First-principles data

| compound | symmetry | system | method | remark | result | experiment |
|---|---|---|---|---|---|---|
| Sb3GaSe4Te2 | - | sheet, +6% biaxial strain in its plane | PBE | - | mean distance to the nearest neighbour 2.729 Å; height between the outermost atoms 7.170 Å; shortest distance from Ga to its first shell of neighbours 2.489 Å; longest distance from Ga to its first shell of neighbours 3.931 Å | - |
| demicheleite-(Cl) (BiSCl) | Pnma | -4.5% uniaxial strain parallel to [010] | CHGNet 0.3.0+D3(BJ) (machine-learned potential) | doubtful: it relaxed to a cell whose proportions differ from the given one's by over 8% | energy relative to the unstrained cell 3.564 meV/atom; uniaxial stress, positive in tension -1.120 GPa | - |
| Sr₂TiIrO₆ | P4/mmm | - | PBEsol | - | energy of formation -2.50 eV per atom | - |
| HfWTi₂Si₄ | Pm | -0.8% uniaxial strain parallel to [100] | AM05 | - | density of states within about 0.2 eV of the Fermi level 0.577 states/eV per atom | - |
| B1 LiBr | - | - | r2SCAN | - | density 3.505 g/cm³; mean distance to the nearest neighbour 2.740 Å; lattice constant a 5.480 Å; mean distance from the Li site to its 6 nearest neighbours 2.740 Å | density = 3.47 g/cm³ (single crystal, 298 K), a = 5.49 Å (298 K) |
| W2C | Pbcn | +0.8% uniaxial strain along [001] | PET-OMat-S (machine-learned potential) | - | energy relative to the unstrained cell 0.918 meV/atom; uniaxial stress, positive in tension 2.798 GPa | - |
| CdSc₂SnO₆ | P6̄m2 | - | r2SCAN | - | density 5.206 g/cm³; mean distance to the nearest neighbour 2.048 Å; lattice constant a 3.539 Å; lattice constant c 12.26 Å; mean distance from the Sc site to its 6 nearest neighbours 2.247 Å | - |
| YSc₄N₅ | I4/m | biaxially strained by +2% in the (110) plane | r2SCAN | - | volume 12.4 Å³ per atom | - |